First-principles data

* MoSi2 (I4/mmm), cleavage through a sheet of O on Si sites in the (001) plane, C11b structure, 2.44 O per nm² or 1 per 4 primitive cells of the plane, neutral cell, cut between atomic planes 1.33 Å apart, with Si outermost on both sides: RPBE on rescaled r2SCAN geometries (remark: not checked against measurements) change in the relaxed work of separation per O atom (its segregation energy from the crystal to the new surface, negative if it embrittles) -4.55 eV, relative change in the relaxed work of separation (from the pure crystal's) -40.2 %, relaxed work of separation (both faces together) 2.60 J/m²